We ran transition-state theory on r2SCAN+rVV10 on the reaction O-H* + GaMe3 → O-GaMe2* + CH4 (first ligand exchange) on α-cristobalite SiO2(101) with 4.9 Q3 silanols (single Si-OH) per nm² (1.63 nm² surface cell) (remark: this method missed its lab check on barriers) and found that its log₁₀ of the first-order rate constant for reaction from the adsorbed state, in s⁻¹, at 300 °C is 7.6 and its log₁₀ of the first-order rate constant for reaction from the adsorbed state, in s⁻¹, at 400 °C is 8.4. We ran PBEsol on N at an interstitial site in fcc platinum (in the lowest-energy configuration along its migration path) (remark: this method missed its lab check) and found that its Ω_rel is 10.8 Å³. We ran ωB97X-D3(BJ) on gaseous AlMe2(SMe) (name: (methanethiolato)dimethylaluminium) and found that its vibrational zero-point energy is 3.023 eV. When the gas-phase reaction Ru(chd)(CO)2 + Si(OH)(CH3)(OSiH3)2 → RuH(OSi(CH3)(OSiH3)2)(chd)(CO)2 (second reactant: a molecular model of a silanol beside a methyl; surface modeled: a low-k organosilicate; chd: 1,3-cyclohexadiene) is calculated with transition-state theory with Eckart tunneling on ωB97M-V//ωB97X-D3(BJ) (remark: not checked against measurements; part of the path wasn't followed, so the barrier may be higher), the base-10 logarithm of the limiting high-pressure rate constant k∞ in cm³ molecule⁻¹ s⁻¹ at 100 °C is -25.6, the base-10 logarithm of the limiting high-pressure rate constant k∞ in cm³ molecule⁻¹ s⁻¹ at 200 °C is -23.9, the base-10 logarithm of the limiting high-pressure rate constant k∞ in cm³ molecule⁻¹ s⁻¹ at 300 °C is -22.8 and the base-10 logarithm of the limiting high-pressure rate constant k∞ in cm³ molecule⁻¹ s⁻¹ at 400 °C is -22.0. When CH2C* → CHC* + H* on the Al-terminated θ-CuAl2(001) surface is calculated with RPBE//rev-vdW-DF2 (remark: not checked against measurements; the surface itself rearranges), the reaction energy with each species adsorbed separately is 0.89 eV. We ran ωB97M-V without VV10//ωB97X-D3(BJ) on gaseous MoO2EtCl (name: chloro(ethyl)dioxomolybdenum) and found that its permanent electric dipole moment is 2.96 D. When the gas-phase dissociation Si(vinyl)Cl2⁻ → SiCl2 + C2H3⁻ is calculated with ωB97M-V//ωB97X-D3(BJ) (remark: not checked against measurements), the fragmentation energy at 0 K is 3.94 eV. When the reaction RuO4 → RuO4* (in which the surface's Si-N bond parts) at a full inhibitor layer of benzenethiol (bound by PhSH + NH2* → C6H5S* + NH3; 3.4 per nm²) on a-Si3N4 with an areal density of 4.3 per nm² for NH2 and 4.3 per nm² for NH (1.16 nm² supercell) is calculated with optB88-vdW//r2SCAN+rVV10 (remark: not checked against measurements; from a constrained structure, not a true saddle; its edge-sharing tetrahedra may be unusually reactive; one patch of a glass that a learned potential made; the slab has a lower form), the transition-state energy referenced to the reactants at infinite separation is 2.64 eV, the transition-state energy relative to the adsorbed state is 3.07 eV and the change in transition-state energy on inhibition, inhibited minus uninhibited, most favourable site on each surface is 2.45 eV. We ran r2SCAN+rVV10 on Cu_Zr point defect in suspended monolayer 1T-ZrS2 (remark: such values missed their lab check) and found that its double donor level (+/2+) above Ev is -0.22 eV, its double donor level (+/2+) below Ec is 1.75 eV, its absolute (+2/+1) transition level (vacuum level = 0) is -7.02 eV, its donor level (0/+) above Ev is 0.58 eV, its donor level (0/+) below Ec is 0.96 eV and its absolute (+1/0) transition level (vacuum level = 0) is -6.22 eV. When the protonolysis channel of the gas-phase WCl5 + (CH3)3CNH2 reaction leading to W((CH3)3CNH)Cl4 + HCl is calculated with PW6B95-D3(BJ)//ωB97X-D3(BJ) (remark: the same calculation in ωB97M-V missed its lab check on activation energies; strong spin-orbit coupling is left out), the activation enthalpy ΔH‡ at 298 K for the doublet pathway from isolated reactants is 11.1 kJ mol⁻¹. We ran HSE06 on r2SCAN+rVV10 geometries on an m-ZrO2 (011) slab in vacuum (P21/c, 4 cation layers) (uncovered surfaces) (remark: not checked against measurements) and found that its surface energy per unit area (mean of both faces) is 1.42 J m-2, its relative energy ΔE referenced to monoclinic P21/c bulk is 840.3 meV per cation and its absolute vacuum-level difference between the two surfaces is 0.00 eV. When the gas-phase dissociative ionization e⁻ + Ru(dmae)2 → Ru(dmae)⁺ + dmae + 2 e⁻ (dmae: 2-dimethylaminoethoxo) is calculated with r2SCAN-D4//ωB97X-D3(BJ) (remark: not checked against measurements; a ground state's spin is unsure), the thermodynamic energy threshold E_thr at 0 K is 10.50 eV. We ran PBEsol on monoclinic (P21/c) ZrO2 with Nb on 3.12% of cation sites and N on 1.56% of anion sites (zero external stress, random alloy modelled by one Zr31NbO63N SQS) (remark: not checked against measurements) and found that its energy difference from the polar Pca2_1 phase, E − E(Pca2_1) is -55.5 meV per formula unit. When the gas-phase protolysis NiCp2 + N2H4 → Ni(NH2NH)Cp + CpH is calculated with PW6B95-D3(BJ)//ωB97X-D3(BJ) (remark: the same calculation in ωB97M-V missed its lab check on activation energies), the enthalpy of activation at 298 K (singlet pathway, from separated reactants) is 133.4 kJ mol⁻¹. We ran HSE06 on r2SCAN geometries on an O atom (bonded to 1 In, 2 Ga and 1 Zn; to 2 In and 2 Ga without the defect; 3.77 Å from the defect) at interstitial H (charge -1; as a hydroxyl; nearest metals Ga at 2.4 Å, Zn at 2.6 Å, Zn at 2.8 Å, In at 2.9 Å and Ga at 3.0 Å) in amorphous oxide with a metal composition of In:Ga:Zn = 4:2:3 (remark: such values missed their lab check; a learned potential made the glass; metals trap two of the electrons, and in HSE06 such forms are almost never as stable as charge +1) and found that its ¹⁷O quadrupole coupling constant (C_Q) is -3.97 MHz. When solid Ni(C12H28NP2SeTe)2 (C12H28NP2SeTe has SMILES CC(C)P(=[Se])(N=P([Te-])(C(C)C)C(C)C)C(C)C) (molecular solid, P-1, 1 f.u. per primitive cell) is calculated with PBE0-D4//rev-vdW-DF2 (remark: the same calculation in rev-vdW-DF2 missed its lab check on differences between like compounds; melting and decomposition are ignored; this method overstates metal-organics' vapor pressures, on average over tenfold; a very soft mode may overstate the entropy and pressure), the log10 of the 25 °C saturation vapor pressure in Pa is -12.9, the log10 of the 300 °C saturation vapor pressure in Pa is 3.1, the log10 of the 350 °C saturation vapor pressure in Pa is 4.4, the log10 of the 400 °C saturation vapor pressure in Pa is 5.6 and the sublimation temperature at 1 Torr vapor pressure is 543 K. We ran PBE0-D3(BJ)//ωB97X-D3(BJ) on gaseous Pt(CO) (name: carbonylplatinum) and found that its adiabatic IP is 9.17 eV. We ran HSE06 on a Hf vacancy in zircon-type hafnium silicate (overall spin moment 0 μB when the defect charge is -2, 1 μB when it is -3) (remark: one charge is never the lowest (negative U)) and found that its triple acceptor level (3-/2-) above Ev is 2.34 eV and its triple acceptor level (3-/2-) below Ec is 4.91 eV. We ran RPBE on rescaled rev-vdW-DF2 geometries on O in place of one Ti atom 2.2 Å below the TiN(100) surface (O relaxes off the site) (remark: the same calculation in rev-vdW-DF2 missed its lab check on pure metals; run without spin, though it may be magnetic; reference state: run without spin, though it may be magnetic) and found that its seg. energy (ref. like site at depth 4.2 Å, negative favors this site) is -1.32 eV. When Sn adatom on free-standing graphene with a H-passivated six-atom pore (one ring missing), one H on each of the 6 rim atoms is calculated with HSE06+rVV10 on r2SCAN+rVV10 geometries (remark: the same calculation in r2SCAN+rVV10 missed its lab check), the −ΔE_ads at the most stable site, relative to the free atom is 1.32 eV, the energy at the top of the pass-through barrier, relative to the atom far from the sheet is 0.51 eV, the energy of the most strongly bound site measured from the adatom state on the pristine sheet is -0.86 eV and the ETS for penetration vs. adatom on the pristine sheet is 0.96 eV. We ran optB88-vdW//rev-vdW-DF2 on the H-transfer step from adsorbed CH3C(CH)OH to the Ir(211) surface, CH3C(CH)OH* → CH3C(CH)O* + H* (remark: not checked against measurements) and found that its reaction energy with each species adsorbed separately is -0.60 eV. We ran r2SCAN ΔSCF on HSE06 geometries on an O atom (bonded to 1 Al at 1.74 Å, 1 Ga at 1.85 Å and 1 Zn at 2.01 Å; 4.0 Å from the defect's centre; 1.1 Å into the amorphous InGa3Zn2O8 from the interface) at an O vacancy with added 2 H (charge +4; 1.1 Å into the amorphous Al2O3 from the interface) in a stack of amorphous Al2O3 film on amorphous InGa3Zn2O8 (remark: atoms' shifts narrowly missed their lab check; one small model of the interface; includes a wider rearrangement of the stack; atoms move off their sites; the passivant doesn't stay bonded at the defect) and found that its O 1s chemical shift from the average binding energy in the bulk-like region of the amorphous InGa3Zn2O8 in the absence of the defect is 0.73 eV. We ran ωB97X-D3(BJ) on gaseous HfCp2Cl2 (name: dichlorobis(cyclopentadienyl)hafnium) and found that its angle subtended at Hf by the centres of the cyclopentadienyl rings is 129 degrees. We ran rev-vdW-DF2 on the reaction 2 TiSi2(s) + TiF4(g) → 3 TiSi(s) + SiF4(g) (remark: this method missed its lab check, putting depositions too far uphill) and found that its reaction energy (electronic) is -0.56 eV, its Gibbs free energy of reaction at 200 °C and 1 bar partial pressure of each gas is -0.35 eV, its Gibbs free energy of reaction at 300 °C and 1 bar partial pressure of each gas is -0.31 eV and its Gibbs free energy of reaction at 400 °C and 1 bar partial pressure of each gas is -0.28 eV.